[ωB97M-V//ωB97X-D3(BJ)] dissociation of gaseous ZnCl(NH2)⁺ into Zn(NH2) and Cl⁺ (remark: not checked against measurements): ΔE of dissociation at 0 K = 8.20 eV
[ωB97M-V//ωB97X-D3(BJ)] loss of CF3 from gas-phase SnH(CF3)⁺ to form SnH⁺ (remark: not checked against measurements): ΔE of dissociation at 0 K = 0.69 eV
[ωB97M-V//ωB97X-D3(BJ)] dissociation of gaseous LaCl3(C2H4)⁺ into LaCl2(C2H4) and Cl⁺ (remark: not checked against measurements): ΔE of dissociation at 0 K = 8.23 eV
[ωB97M-V//ωB97X-D3(BJ)] the gas-phase dissociation Si(NiPr2)⁺ → Si + NiPr2⁺ (rearranged) (remark: not checked against measurements): ΔE of dissociation at 0 K = 3.31 eV
[ωB97M-V//ωB97X-D3(BJ)] gas-phase dissociation GeMe2F⁺ → GeMe2 + F⁺ (remark: not checked against measurements; a structure keeps a stray imaginary mode): ΔE of dissociation at 0 K = 14.74 eV
[ωB97M-V//ωB97X-D3(BJ)] the gas-phase dissociation AlMe3(PMe3)⁺ → AlMe2(PMe3) + CH3⁺ (remark: not checked against measurements): ΔE of dissociation at 0 K = 5.70 eV
[ωB97M-V//ωB97X-D3(BJ)] GeCl2(NH2)⁻ formation by gas-phase elimination of atomic Cl from GeCl3(NH2)⁻ (remark: not checked against measurements): ΔE of dissociation at 0 K = 2.18 eV
[ωB97M-V//ωB97X-D3(BJ)] dissociation of Ta(GeH3)Cl4⁻ into Ta(GeH3)Cl3 and Cl⁻ in the gas phase (remark: not checked against measurements): ΔE of dissociation at 0 K = 2.75 eV
[ωB97M-V//ωB97X-D3(BJ)] loss of Cl⁻ from the loosely bound CH2ClBr⁻ complex to give CH2Br in the gas phase (remark: not checked against measurements): ΔE of dissociation at 0 K = 0.72 eV
[ωB97M-V//ωB97X-D3(BJ)] reaction Rh(NH2)(OAc)2⁺(g) → Rh(OAc)2(g) + NH2⁺(g) (remark: not checked against measurements): ΔE of dissociation at 0 K = 4.92 eV
[ωB97M-V//ωB97X-D3(BJ)] dissociation of RuO3F⁻ into RuO2F and O⁻ in the gas phase (remark: not checked against measurements; unsure, as CCSD(T) disagrees): ΔE of dissociation at 0 K = 5.10 eV
[ωB97M-V//ωB97X-D3(BJ)] the gas-phase dissociation MnF⁺ → Mn + F⁺ (remark: not checked against measurements): ΔE of dissociation at 0 K = 13.91 eV